formula	space group	case	theory	volume per atom [Å³/atom]
Sc3HgGa2	P4/mmm	-	DFT (r2SCAN)	19.6
Li4Br2IClF4	Amm2	-	DFT-PBEsol	17.3
InGa4Al2As7	R3m	-	PET-OMat-S (machine-learned potential)	24.5
Ca2SrWO6	C2/m	-	DFT-PBEsol	13.8
Ga2Al3As5	Cm	at 2 GPa	GFN1-xTB (tight binding)	21.9
Mg3ZnSi2O8	Cm	+2% uniaxial strain along [001]	hybrid DFT (HSE06)	8.8
Ag5BrI4	I4/mmm	+1% biaxial strain in the (110) plane	AM05	27.4
Mg3Zn3S2Te4	Cm	-	DFT-PBEsol	27.0